MgCd2Sc6In3 (C2/m) by DFT (PBEsol) => average volume per atom 21.5 Å³ per atom
KRbZnSnTe4 (I222) by vdW-DF => average volume per atom 38.0 Å³ per atom